First-principles data

LuNbO4 (lutetium orthoniobate) (space group P2/c) was studied in DFT-r2SCAN, where its cell length a equals 5.058 Å, its b lattice parameter equals 5.362 Å, its c-axis length equals 5.257 Å, its D_calc equals 7.765 g cm⁻³, its average nearest-neighbor distance ⟨dNN⟩ equals 1.962 Å and its conventional unit-cell parameter β equals 95.36 deg.

Within DFT (LDA), KInTe2 (space group I4/mcm) is found to have a reciprocal of the direction-averaged inverse hole effective mass of 0.528 m_0.

Within PBE+U, Sr2ScFeO5 (space group Ima2) is found to have a maximum local spin moment of 4.150 μB.

Within PET-OMat-S (machine-learned potential), B4NPAs2 (space group R3m) is found to have a cell volume per atom of 11.5 Å3/atom.

Within DFT-PBE, BePtO3 (space group Cmcm) (external pressure of 4 GPa) is found to have a calculated direct gap Eg,dir of 1.004 eV.

Within RPBE, a nanosheet of NiO (nickelous oxide) (uniaxially strained in-plane by +2.4%, normal to a shortest lattice vector) is found to have a net magnetization of 0.64 μB/atom.

HfZrTi2O8 (space group Pmmm) ((001)-plane biaxial strain: -1%) was studied in PET-OMat-S (machine-learned potential), where its strain energy Es equals 4.066 meV atom⁻¹ and its ⟨σ∥⟩ (tension positive) equals -5.626 GPa.

PbAl2TiO6 (space group I-42m) (external pressure of 20 GPa) was studied in MACE-MPA-0 (machine-learned potential), where its cell volume per atom equals 9.5 Å3/atom.

YScSb4 (space group Amm2) was studied in PET-OMat-S (machine-learned potential), where its cell volume per atom equals 26.0 Å3/atom.

Lu2YSc3O9 (space group P3m1) ((0001)-plane biaxial strain: -1.5%) was studied in AM05, where its CBM effective mass equals 1.33 m_0.

cubic potassium metaniobate was studied in DFT-PBEsol, where its cell length a equals 3.986 Å, its D_calc equals 4.719 g cm⁻³, its average nearest-neighbor distance ⟨dNN⟩ equals 2.158 Å, its shortest bond length from Nb to its first coordination sphere equals 1.993 Å and its d_max from Nb to its first coordination shell equals 1.993 Å. When it is measured, a = 4.01 Å (perovskite) and the density is 4.634 g/cm³ (cubic perovskite, calculated from crystal structure).

Within DFT (LDA), C (carbon) (space group Fd-3m) (-1% axial strain in the [001] direction) is found to have a wavenumber of the lowest-lying optical phonon at the Brillouin zone centre (negative if imaginary) of 1333 cm^-1.